First-principles data

Task: estimate the PBE+U result for Ba3Al2ZrO8 in Cm.
Answer: hole mass (harmonic mean over directions) 1.706 m_e

Q: What does r2SCAN meta-GGA give for quartz (SiO2) in P3_221 (biaxially strained by +1% in the (0001) plane) (remark: doubtful)?
A: The hole mass (harmonic mean over directions) is 3.257 m_e.

Q: What does mBJ give for GeSi2O6 in C222 (remark: doubtful)?
A: The hole mass (harmonic mean over directions) is 4.211 m_e.

Task: estimate the DFT (PBE) result for ordered Na2Se0.25S0.75 in Pm-3m (remark: doubtful).
Answer: hole mass (harmonic mean over directions) 0.929 m_e

Task: estimate the rev-vdW-DF2 result for ordered InSe0.75S0.25 in Cm.
Answer: hole mass (harmonic mean over directions) 0.118 m_e

Q: What does DFT (PBE) give for BiSc3N4 in C2/m (on the lattice of YSc3N4)?
A: The hole mass (harmonic mean over directions) is 0.394 m_e.

Q: What does r2SCAN meta-GGA give for Sc2InAl3N6 in Cm (biaxially strained by -1.5% in the (001) plane)?
A: The hole mass (harmonic mean over directions) is 0.847 m_e, the energy relative to the unstrained cell is 6.535 meV/atom and the mean in-plane stress, positive in tension is -6.725 GPa.

Q: What does r2SCAN meta-GGA give for BaPbTi2O6 in Pmm2 ((100)-plane biaxial strain: +3%, cell clamped out of plane) (remark: doubtful: it relaxed to a cell whose proportions differ from the given one's by over 8%)?
A: The hole mass (harmonic mean over directions) is 1.203 m_e, the energy relative to the unstrained cell is 15.10 meV/atom and the mean in-plane stress, positive in tension is 5.993 GPa.

Task: estimate the RPBE result for Al5P4As in Imm2.
Answer: hole mass (harmonic mean over directions) 0.452 m_e

Task: estimate the DFT (PBEsol) result for Sr2HfTiO6 in Amm2 (+2.4% uniaxial strain along [100], other dimensions held) (remark: doubtful).
Answer: hole mass (harmonic mean over directions) 1.501 m_e

Q: What does r2SCAN+D3(BJ) give for In3Ga2AlSb6 in C2?
A: The hole mass (harmonic mean over directions) is 0.070 m_e.

Q: What does LDA+U give for CaZnO2 in R-3m (remark: doubtful)?
A: The hole mass (harmonic mean over directions) is 0.929 m_e.